First-principles data

r2SCAN gives neutral antisite silicon on the rhodium sublattice in YbRh2Si2 (space group #139) (25-atom supercell, referenced to the pure elements) an E_f of 2.71 eV.